Computed values

U2(C2O4)F6·2H2O in C2/c, at 300 K; r2SCAN+U; lattice thermal conductivity within one 100 nm grain (b): 1.2 W/(m K)
triclinic Ti₂O₉P₂ in P1̄, 300 K; DFT-r2SCAN; lattice thermal conductivity within one 100 nm grain (a): 3.0 W/(m K); lattice thermal conductivity within one 100 nm grain (b): 2.3 W/(m K); lattice thermal conductivity within one 100 nm grain (c): 3.0 W/(m K)
monoclinic CrLa₂O₆ in C2/c, 300 K; DFT-r2SCAN; lattice thermal conductivity within one 100 nm grain (a): 1.5 W/(m K); lattice thermal conductivity within one 100 nm grain (b): 2.3 W/(m K); lattice thermal conductivity within one 100 nm grain (c): 2.6 W/(m K)
monoclinic LiLaC₂N₄ in P2₁/m, 300 K; DFT-r2SCAN; lattice thermal conductivity within one 100 nm grain (a): 3.3 W/(m K); lattice thermal conductivity within one 100 nm grain (b): 4.3 W/(m K); lattice thermal conductivity within one 100 nm grain (c): 3.3 W/(m K)
K2SrP2O6 in C2/m, at 300 K; DFT-r2SCAN; lattice thermal conductivity within one 100 nm grain (a): 2.0 W/(m K); lattice thermal conductivity within one 100 nm grain (b): 1.6 W/(m K); lattice thermal conductivity within one 100 nm grain (c): 1.8 W/(m K)
LuNbO4 in C2/m, at 300 K; DFT-r2SCAN; lattice thermal conductivity within one 100 nm grain (a): 2.2 W/(m K); lattice thermal conductivity within one 100 nm grain (b): 7.7 W/(m K); lattice thermal conductivity within one 100 nm grain (c): 2.2 W/(m K)
hexagonal K₂CaSi₂O₈C in P6₃22, 300 K; DFT-r2SCAN; lattice thermal conductivity within one 100 nm grain (a): 2.7 W/(m K); lattice thermal conductivity within one 100 nm grain (b): 2.7 W/(m K); lattice thermal conductivity within one 100 nm grain (c): 1.3 W/(m K)
triclinic AgS₂O₇ in P1̄, 300 K; DFT-r2SCAN; lattice thermal conductivity within one 100 nm grain (a): 1.2 W/(m K); lattice thermal conductivity within one 100 nm grain (b): 1.3 W/(m K); lattice thermal conductivity within one 100 nm grain (c): 1.3 W/(m K)
K2Zn2Si8O19 in C2, at 300 K; DFT-r2SCAN; lattice thermal conductivity within one 100 nm grain (a): 1.6 W/(m K)
monoclinic YNaP₂O₇ in P2₁, 300 K; DFT-r2SCAN; lattice thermal conductivity within one 100 nm grain (a): 1.4 W/(m K); lattice thermal conductivity within one 100 nm grain (c): 1.1 W/(m K)
α-quartz-type FePO₄, 300 K; r2SCAN+U; lattice thermal conductivity within one 100 nm grain (a): 1.7 W/(m K); lattice thermal conductivity within one 100 nm grain (b): 1.7 W/(m K); lattice thermal conductivity within one 100 nm grain (c): 3.0 W/(m K)
triclinic Ba₃P₄O₁₃ in P1̄, 300 K; DFT-r2SCAN; lattice thermal conductivity within one 100 nm grain (a): 0.69 W/(m K); lattice thermal conductivity within one 100 nm grain (c): 0.77 W/(m K)
monoclinic Ba₂Sc₂B₄O₁₁ in C2/c, 300 K; DFT-r2SCAN; lattice thermal conductivity within one 100 nm grain (a): 1.7 W/(m K); lattice thermal conductivity within one 100 nm grain (b): 1.4 W/(m K); lattice thermal conductivity within one 100 nm grain (c): 1.6 W/(m K)
hexagonal Sc₂H₃P₃O₉ in P6₃/m, 300 K; DFT-r2SCAN; lattice thermal conductivity within one 100 nm grain (a): 0.91 W/(m K); lattice thermal conductivity within one 100 nm grain (b): 0.91 W/(m K); lattice thermal conductivity within one 100 nm grain (c): 3.9 W/(m K)
monoclinic LuP₃O₉ in Cc, 300 K; DFT-r2SCAN; lattice thermal conductivity within one 100 nm grain (a): 1.1 W/(m K); lattice thermal conductivity within one 100 nm grain (b): 0.99 W/(m K); lattice thermal conductivity within one 100 nm grain (c): 1.2 W/(m K)
monoclinic GaKP₄O₁₂ in C2/m, 300 K; DFT-r2SCAN; lattice thermal conductivity within one 100 nm grain (a): 1.9 W/(m K); lattice thermal conductivity within one 100 nm grain (b): 0.89 W/(m K); lattice thermal conductivity within one 100 nm grain (c): 1.6 W/(m K)
trigonal TiBiSbO₆ in P312, 300 K; DFT-r2SCAN; lattice thermal conductivity within one 100 nm grain (a): 1.8 W/(m K); lattice thermal conductivity within one 100 nm grain (b): 1.8 W/(m K); lattice thermal conductivity within one 100 nm grain (c): 1.7 W/(m K)
monoclinic Cu₃GeO₁₀P₂ in P2₁/m, 600 K; DFT-r2SCAN; lattice thermal conductivity within one 100 nm grain (a): 1.6 W/(m K); lattice thermal conductivity within one 100 nm grain (b): 1.6 W/(m K); lattice thermal conductivity within one 100 nm grain (c): 1.3 W/(m K)
trigonal Na₂SO₃ in P3̄, 300 K; DFT-r2SCAN; lattice thermal conductivity within one 100 nm grain (a): 1.4 W/(m K); lattice thermal conductivity within one 100 nm grain (b): 1.4 W/(m K); lattice thermal conductivity within one 100 nm grain (c): 1.0 W/(m K)
rhombohedral Tc₂SrO₈ in R3̄, 300 K; DFT-r2SCAN; lattice thermal conductivity within one 100 nm grain (a): 1.4 W/(m K); lattice thermal conductivity within one 100 nm grain (b): 1.4 W/(m K); lattice thermal conductivity within one 100 nm grain (c): 1.2 W/(m K)
monoclinic CoCu₂F₆ in Cc, 300 K; r2SCAN+U; lattice thermal conductivity within one 100 nm grain (a): 1.4 W/(m K); lattice thermal conductivity within one 100 nm grain (b): 1.3 W/(m K); lattice thermal conductivity within one 100 nm grain (c): 0.94 W/(m K)
monoclinic CaH₂P₂O₇ in C2/c, 300 K; DFT-r2SCAN; lattice thermal conductivity within one 100 nm grain (a): 3.2 W/(m K); lattice thermal conductivity within one 100 nm grain (b): 2.7 W/(m K); lattice thermal conductivity within one 100 nm grain (c): 2.5 W/(m K)
CsVO3 in Pbcm, at 300 K; DFT-r2SCAN; lattice thermal conductivity within one 100 nm grain (a): 0.50 W/(m K); lattice thermal conductivity within one 100 nm grain (b): 0.68 W/(m K); lattice thermal conductivity within one 100 nm grain (c): 2.4 W/(m K)
triclinic CuB₂S₄O₁₆ in P1̄, 300 K; DFT-r2SCAN; lattice thermal conductivity within one 100 nm grain (a): 0.99 W/(m K); lattice thermal conductivity within one 100 nm grain (b): 2.5 W/(m K); lattice thermal conductivity within one 100 nm grain (c): 1.8 W/(m K)